| Crystal | Symmetry | Case | Functional | Remark | Result |
|---|---|---|---|---|---|
| monoclinic HfO2 | P21/c | Ca on Hf's site next to N on O's site, charge 0, spin 1/2, on the O site with 3 Hf at a mean 2.08 Å, about C1 symmetry, nucleus: Ca with 6 O at 2.18 to 2.38 Å and 1 N at 2.43 Å, part of the defect, 2.43 Å from the atom with the most spin | r²SCAN on HSE06 geometries | the isotropic part lacks core polarization | A_iso(⁴³Ca) -1.08 MHz; anisotropic ⁴³Ca hyperfine constant b (A∥ = a + 2b) -1.74 MHz |
| amorphous indium gallium zinc oxide with an atomic ratio of In:Ga:Zn = 3:1:1 | - | Zn atom (bonded to 4 O; 2.20 Å from the defect) at an O vacancy holding one H (charge -1; as H on metal; the missing O was bonded to 3 In and 1 Zn; nearest metals In at 2.0 Å, Zn at 2.2 Å, In at 2.3 Å, In at 2.3 Å and Ga at 3.0 Å) | HSE06 on r²SCAN geometries | such values missed their lab check; a learned potential made the glass; it may ionize in a larger cell; metals trap two of the electrons, and in HSE06 such forms are almost never as stable as charge +1; includes a lasting rearrangement of the glass | ⁶⁷Zn quadrupolar coupling constant C_Q -28.5 MHz |